First-principles data

Ti2Pb (P6_3/mmc); DFT-r2SCAN; E_form: -0.12 eV/atom
Sr3YScAs4 (P2_1/m); DFT-r2SCAN; E_form: -1.47 eV/atom
BaMo2O6 (P-1); DFT-r2SCAN; E_form: -2.47 eV/atom
SnNb2O5 (Pc); r²SCAN+rVV10; E_form: -2.51 eV/atom
Mn3GeTe (P4/nmm); r²SCAN+rVV10; E_form: -0.30 eV/atom
Ni3CuGe3Si (Pm); r²SCAN+rVV10; E_form: -0.20 eV/atom
CaMnZnP2 (P2_1/c); DFT-r2SCAN; E_form: -0.92 eV/atom
Nb4VTe4 (P2/m); DFT-r2SCAN; E_form: -0.46 eV/atom
CoPt2Te4 (P-3m1); r²SCAN+rVV10; E_form: -0.34 eV/atom
Ba2Y2S5 (P2_1/m); DFT-r2SCAN; E_form: -2.42 eV/atom
Ni2SiO4 (Pmma); r²SCAN+U; E_form: -2.01 eV/atom [experimental value: Ni2SiO4 (orthorhombic, Pnma): formation enthalpy -1400.8 kJ/mol (298 K)]
Sb2Te3 (R-3m); DFT-PBEsol; E_form: -0.12 eV/atom [experimental value: formation enthalpy -56.5 kJ/mol (rhombohedral, 298 K)]
Nb6WBi (F4_132); DFT-r2SCAN; E_form: -0.04 eV/atom
ZrRh4Ir (Cmmm); DFT-r2SCAN; E_form: -0.47 eV/atom
Si2BP (I-42d); DFT-r2SCAN; E_form: -0.20 eV/atom
Ta3N4 (Pnma); DFT-r2SCAN; E_form: -1.15 eV/atom
ScSb2 (P4/nmm); r²SCAN+rVV10; E_form: -0.60 eV/atom
Cu3Nb2N3S (P3m1); r²SCAN+rVV10; E_form: -0.47 eV/atom
Li2IrTeSe5 (P21/c); DFT-r2SCAN; E_form: -0.60 eV/atom
SiO2 (I-42d); PBE0; E_form: -2.81 eV/atom [experimental value: SiO2 (α-quartz, P3221): formation enthalpy -910.7 kJ/mol, or -3.1463 eV/atom (298 K)]
Mg2Ga2O5 (C2/m), no spin; DFT-r2SCAN; E_form: -2.47 eV/atom
Fe7Co10SnGe2 (I4/mmm); DFT-r2SCAN; E_form: -0.17 eV/atom
PrCuO3 (Pnma); r²SCAN+U; E_form: -2.21 eV/atom
LiCa2Mn2Si5O14(OH) (P-1); r²SCAN+U; E_form: -2.92 eV/atom